Calculated properties

formula	symmetry	case	functional	result	experiment
orthorhombic Ni-Al compound Ni5Al	No. 65	-3% [001] uniaxial strain	DFT (r2SCAN)	electronic density of states near the Fermi level (within about 0.2 eV) 0.765 states/eV per atom; spin polarization near EF -51.93 %; maximum spin magnetic moment on a single atom 0.520 Bohr magnetons; energy relative to the unstrained structure 4.447 meV/atom; uniaxial normal stress (compression negative) -4.110 GPa	-
wurtzite BeO	P63mc	+6.75% shear strain between [1-100] and [11-20]	HSE06+BSE	Eb^exc of the direct-exciton ground state 0.643 eV; energy of the lowest optically active exciton 8.728 eV; refractive index at 589 nm including excitonic effects 1.794	unstrained BeO (hexagonal, P63mc): refractive index = 1.72 (at 589 nm); unstrained BeO (wurtzite, P63mc): exciton binding energy = 175 meV, or 0.175 eV